r²SCAN gives W₃IrC₂ (space group P6̄m2) a density of 17.72 g/cm³, a cohesive energy of 7.88 eV/atom and a states at Fermi level of 0.244 per eV per atom. r²SCAN predicts that Mn₄C₃N (space group P6̄m2) has a density of 7.26 g/cm³, an energy above competing phases of 392 meV/atom, a cohesive energy of 4.90 eV/atom and a states at Fermi level of 0.37 per eV per atom. r²SCAN gives SnSi₅ (space group P3̄m1) a density of 3.33 g/cm³, an energy above competing phases of 54 meV/atom, a cohesive energy of 4.38 eV/atom and a states at Fermi level of 0.09 per eV per atom. r²SCAN gives ZrSi2N4 (space group I-4) a density of 4.09 g/cm³, an energy above competing phases of 190 meV/atom and a cohesive energy of 6.15 eV/atom. r²SCAN predicts that ScBeCF (space group P6₃mc) has a density of 3.31 g/cm³, an energy above competing phases of 124 meV/atom and a cohesive energy of 5.75 eV/atom. r²SCAN gives Cu₂HfO₄ (space group P2/c) a density of 7.45 g/cm³, an energy above competing phases of 176 meV/atom and a cohesive energy of 5.54 eV/atom. r²SCAN gives Y₃Fe₇Os₂ (space group R3̄m) a density of 8.84 g/cm³, an energy above competing phases of 112 meV/atom, a cohesive energy of 5.12 eV/atom and a states at Fermi level of 0.53 per eV per atom. r²SCAN+rVV10 predicts that MgZrSe₃ (space group I4₁/amd) has a density of 4.59 g/cm³, an energy above competing phases of 53 meV/atom and a cohesive energy of 4.66 eV/atom. r²SCAN predicts that FeCo₄Al₃ (space group P4/mmm) has a density of 6.79 g/cm³, an energy above competing phases of 21 meV/atom, a cohesive energy of 4.74 eV/atom and a states at Fermi level of 0.23 per eV per atom. r²SCAN gives Ga₃O₄ (space group C2/m) a density of 5.67 g/cm³, an energy above competing phases of 49 meV/atom and a cohesive energy of 4.79 eV/atom. r²SCAN+rVV10 predicts that Nb₂SeO₆ (space group C2) (spin-restricted) has a density of 4.93 g/cm³ and a cohesive energy of 6.02 eV/atom. r²SCAN+U gives BiWO₄ (space group Pna2₁) a density of 9.17 g/cm³ and an energy above competing phases of 38 meV/atom. r²SCAN+rVV10 gives FeTe₂ (space group Pa3̄) a density of 7.28 g/cm³, an energy above competing phases of 46 meV/atom, a cohesive energy of 3.37 eV/atom and a states at Fermi level of 0.56 per eV per atom. In the lab, FeTe2 (Pnnm) shows a cohesive energy of 3.02 eV per atom (atomization enthalpy at 298 K, from formation enthalpy). In the lab, FeTe2 (frohbergite, Pnnm) shows a density of 8.067 g/cm³ (calculated from X-ray cell). r²SCAN gives CaAu₃BiF₂ (space group P4/nmm) a density of 10.77 g/cm³, an energy above competing phases of 292 meV/atom, a cohesive energy of 3.87 eV/atom and a states at Fermi level of 0.24 per eV per atom. r²SCAN predicts that Ag₂PdAl (space group I4/mmm) has a density of 9.14 g/cm³, an energy above competing phases of 207 meV/atom, a cohesive energy of 3.61 eV/atom and a states at Fermi level of 0.32 per eV per atom. r²SCAN gives LiAgSn₂F₁₀·2H₂O (space group P1) a density of 4.06 g/cm³, an energy above competing phases of 17 meV/atom and a cohesive energy of 3.85 eV/atom. r²SCAN predicts that CaPt₃P₂F₂ (space group P1) has a density of 9.39 g/cm³, an energy above competing phases of 384 meV/atom, a cohesive energy of 5.01 eV/atom and a states at Fermi level of 0.25 per eV per atom. r²SCAN gives Cu3GeO5 (space group Pmma) a density of 5.07 g/cm³, an energy above competing phases of 79 meV/atom and a cohesive energy of 4.35 eV/atom. r²SCAN+rVV10 predicts that BaSeS₂ (space group P4̄2₁m) has a density of 4.58 g/cm³, an energy above competing phases of -9 meV/atom and a cohesive energy of 4.08 eV/atom. r²SCAN+rVV10 gives Ga₃SbAs₂ (space group I222) a density of 5.46 g/cm³, an energy above competing phases of 19 meV/atom and a cohesive energy of 3.35 eV/atom. r²SCAN+rVV10 predicts that Cu3InO3 (space group P2/c) has a density of 6.54 g/cm³, an energy above competing phases of 72 meV/atom, a cohesive energy of 4.32 eV/atom and a states at Fermi level of 0.02 per eV per atom. r²SCAN gives CaBe₅P₄ (space group P2₁/c) a density of 2.37 g/cm³, an energy above competing phases of 14 meV/atom and a cohesive energy of 4.04 eV/atom. r²SCAN+U predicts that MnInO₂(BO₃) (space group P4bm) has a density of 4.76 g/cm³, an energy above competing phases of 264 meV/atom and a states at Fermi level of 0.02 per eV per atom. r²SCAN predicts that PtIr2O6 (space group Pmn21) has a density of 11.70 g/cm³, an energy above competing phases of 3 meV/atom, a cohesive energy of 4.95 eV/atom and a states at Fermi level of 0.32 per eV per atom.